Computed values

Within PBEsol, LaY4P5 (Immm) is found to have a volume of 23 Å³ per atom.
Within HSE06, InAlAsSb (R3m, #160) is found to have a volume of 29 Å³ per atom.
Within r2SCAN, ScPd4ZnInGa (Immm, #71) is found to have a volume of 16 Å³ per atom.
La3AuAl3Si2 (P-62m, #189) was studied in r2SCAN, where its volume equals 23 Å³ per atom.